According to HSE06, CsNbO₃ (cesium niobium oxide) in Amm2 has a calculated bandgap energy of 5.08 eV.